[scalar-relativistic CCSD(T)] sodium–xenon neutral-atom pair in isolation, lowest electronic state found, relative to the separated-atom limit (remark: not checked against measurements): interaction energy at a separation of 3.25 Å = 0.124 eV, interaction energy at a separation of 3.5 Å = 0.071 eV, interaction energy at a separation of 3.75 Å = 0.039 eV
[scalar-relativistic Hartree-Fock] arsenic–krypton neutral-atom pair in isolation, lowest electronic state found, relative to the separated-atom limit (remark: not checked against measurements): interaction energy at a separation of 0.7 Å = 604.6 eV, interaction energy at a separation of 0.8 Å = 360.8 eV, interaction energy at a separation of 0.9 Å = 229.3 eV, interaction energy at a separation of 1 Å = 152.5 eV, interaction energy at a separation of 1.1 Å = 103.9 eV, interaction energy at a separation of 1.2 Å = 71.44 eV
[scalar-relativistic ωB97M-V] phosphorus–bromine neutral-atom pair in isolation, lowest electronic state found, relative to the separated-atom limit (remark: not checked against measurements): interaction energy at a separation of 0.2 Å = 9873.6 eV, interaction energy at a separation of 0.25 Å = 6113.5 eV, interaction energy at a separation of 0.3 Å = 3966.0 eV, interaction energy at a separation of 0.35 Å = 2702.6 eV, interaction energy at a separation of 0.4 Å = 1928.1 eV, interaction energy at a separation of 0.45 Å = 1426.7 eV
[scalar-relativistic LDA] an isolated pair of neutral Br and Tc atoms, lowest electronic state found, relative to the separate atoms (remark: not checked against measurements): interaction energy at a separation of 0.3 Å = 9349.3 eV, interaction energy at a separation of 0.35 Å = 6229.4 eV, interaction energy at a separation of 0.4 Å = 4359.0 eV, interaction energy at a separation of 0.45 Å = 3163.0 eV, interaction energy at a separation of 0.5 Å = 2258.7 eV, interaction energy at a separation of 0.6 Å = 1211.4 eV
[scalar-relativistic r2SCAN] an isolated pair of neutral Co and Zr atoms, lowest electronic state found, relative to the separate atoms (remark: not checked against measurements): interaction energy at a separation of 0.25 Å = 10953.1 eV, interaction energy at a separation of 0.3 Å = 7139.3 eV, interaction energy at a separation of 0.35 Å = 4750.7 eV, interaction energy at a separation of 0.4 Å = 3308.2 eV, interaction energy at a separation of 0.45 Å = 2367.2 eV, interaction energy at a separation of 0.5 Å = 1724.9 eV
[scalar-relativistic PBE0] an isolated pair of neutral Mn and Zn atoms, lowest electronic state found, relative to the separate atoms (remark: not checked against measurements): interaction energy at a separation of 2 Å = 1.980 eV, interaction energy at a separation of 2.2 Å = 1.076 eV, interaction energy at a separation of 2.4 Å = 0.469 eV, interaction energy at a separation of 2.6 Å = 0.154 eV, interaction energy at a separation of 2.8 Å = 0.000 eV
[scalar-relativistic CCSD(T)] nitrogen–neon neutral-atom pair in isolation, lowest electronic state found, relative to the separated-atom limit (remark: not checked against measurements): interaction energy at a separation of 0.3 Å = 769.0 eV, interaction energy at a separation of 0.35 Å = 539.7 eV, interaction energy at a separation of 0.4 Å = 382.7 eV, interaction energy at a separation of 0.45 Å = 274.5 eV, interaction energy at a separation of 0.5 Å = 199.1 eV, interaction energy at a separation of 0.6 Å = 108.1 eV
[scalar-relativistic PBE0] selenium–lutetium neutral-atom pair in isolation, lowest electronic state found, relative to the separated-atom limit (remark: not checked against measurements): interaction energy at a separation of 1.4 Å = 32.64 eV, interaction energy at a separation of 1.5 Å = 20.51 eV, interaction energy at a separation of 1.6 Å = 12.07 eV, interaction energy at a separation of 1.8 Å = 2.071 eV, interaction energy at a separation of 2 Å = -2.562 eV, interaction energy at a separation of 2.2 Å = -4.389 eV
[scalar-relativistic Hartree-Fock] yttrium–zirconium neutral-atom pair in isolation, lowest electronic state found, relative to the separated-atom limit (remark: not checked against measurements): interaction energy at a separation of 2.2 Å = 1.530 eV, interaction energy at a separation of 2.4 Å = 0.429 eV
[scalar-relativistic LDA] hydrogen–bismuth neutral-atom pair in isolation, lowest electronic state found, relative to the separated-atom limit (remark: not checked against measurements; lacks spin-orbit coupling, which matters here): interaction energy at a separation of 1.1 Å = 5.758 eV, interaction energy at a separation of 1.2 Å = 2.327 eV, interaction energy at a separation of 1.3 Å = 0.107 eV, interaction energy at a separation of 1.4 Å = -1.301 eV, interaction energy at a separation of 1.5 Å = -2.161 eV
[scalar-relativistic MP2] an isolated pair of neutral O and Cr atoms, lowest electronic state found, relative to the separate atoms (remark: not checked against measurements): interaction energy at a separation of 0.9 Å = 34.57 eV, interaction energy at a separation of 1 Å = 18.42 eV, interaction energy at a separation of 1.1 Å = 8.310 eV, interaction energy at a separation of 1.2 Å = 1.970 eV, interaction energy at a separation of 1.3 Å = -1.403 eV, interaction energy at a separation of 1.4 Å = -3.233 eV
[scalar-relativistic ωB97M-V] manganese–gallium neutral-atom pair in isolation, lowest electronic state found, relative to the separated-atom limit (remark: not checked against measurements): interaction energy at a separation of 0.6 Å = 664.1 eV, interaction energy at a separation of 0.7 Å = 390.6 eV, interaction energy at a separation of 0.8 Å = 242.2 eV, interaction energy at a separation of 0.9 Å = 151.8 eV, interaction energy at a separation of 1 Å = 95.68 eV, interaction energy at a separation of 1.1 Å = 61.42 eV